{"compound": "Ta-Ti-Co compound Ta3TiCo12", "space_group": "Immm, no. 71", "method": "PBEsol", "ΔE_mix vs. I4/mmm TiCo3 and I4/mmm TaCo3 [meV/atom]": 1.855, "VRH Poisson's ratio": 0.307, "isotropic aggregate V_P [km s⁻¹]": 5.667, "transverse sound velocity v_t of the polycrystalline aggregate [km s⁻¹]": 2.991, "θ_D from the mean sound velocity [K]": 439.1}